Simulation summary

Calculations on HfMg4Ge3O12 [P-1] with MACE-MPA-0 (machine-learned potential) yield a formation energy of -2.45 eV per atom.

With HSE, we obtain for Ga3NP2 [Imm2] (-0.8% (001) biaxial strain) a calculated Eg of 1.16 eV.